Compound  Space group  System  Theory  Remark  Result
ThCr2Si2-type Cu$_{2}$BaS$_{2}$  -  under uniaxial strain of +1.5% in the [110] direction  PBEsol  -  energy difference ΔE with respect to the unstrained lattice 0.863 meV atom⁻¹; stress along the uniaxial loading direction (positive for tension) 1.033 GPa
cubic SiCl$_{4}$  No. 217  at 1 GPa  DD-r2SCANH  doubtful: the result may owe much to the strain of another method's geometry  optical reflectivity at a wavelength of 589 nm 4.612 %; 589 nm refractive index 1.547; 193 nm refractive index 1.647
monoclinic ZnSnPb$_{2}$S$_{4}$  No. 6  -  r2SCAN  -  enthalpy of formation -0.59 eV/atom
rhombohedral C$_{4}$F$_{6}$  No. 166  -  LDA  -  calculated min. direct gap 6.038 eV
triclinic C$_{3}$H$_{5}$N$_{9}$  No. 2  biaxial ε$_{∥}$ = +1%, (001) plane  r2SCAN+D3(BJ)  -  energy difference ΔE with respect to the unstrained lattice 0.258 meV atom⁻¹; average of the two in-plane principal stresses (tension taken as positive) 0.454 GPa
triclinic C$_{48}$H$_{20}$Cl$_{4}$  No. 2  at 2 GPa  HSE06+D3(BJ)  doubtful: the cell isn't fully relaxed  calculated bandgap energy 2.51 eV
rhombohedral ordered Mg$_{0.2}$Cd$_{0.8}$Te  No. 160  -  vdW-DF-C09  doubtful: it includes the strain energy of another functional's geometry  enthalpy of formation -0.39 eV/atom
monoclinic ordered Na$_{2}$Al$_{0.5}$Ga$_{0.5}$F$_{5}$  No. 12  +1.8% [100]/[010] shear strain  CAM-B3LYP  -  strong-absorption edge at α = 10 × 10⁴ cm⁻¹ 12.26 eV; optical reflectivity at a wavelength of 589 nm 1.382 %; 589 nm refractive index 1.266; extinction coefficient κ (λ = 589 nm) 0.000; 193 nm refractive index 1.292; extinction coefficient κ (λ = 193 nm) 0.000
cubic AlCuAgMn  No. 216  biaxial ε$_{∥}$ = +1%, (001) plane  r2SCAN  -  volume 14.7 Å³ per atom
tetragonal Pt$_{2}$Mo$_{2}$W  No. 107  cell parameters taken from WMo$_{2}$Co$_{2}$  PBEsol  -  density of states within about 0.2 eV of the Fermi energy 0.515 states/eV per atom
tetragonal AlMo$_{2}$Ti$_{3}$  No. 123  at 4 GPa  v2-sregTM  -  density of states within about 0.2 eV of the Fermi energy 1.005 states/eV per atom
tetragonal ZnPt$_{2}$Co  No. 99  cell parameters taken from CoNi$_{2}$Zn  PBEsol+DMFT  -  largest persistent d-electron local moment in the paramagnet 0.551 μB; largest instantaneous d-shell magnetic moment 1.438 μB; effective mass enhancement 1.533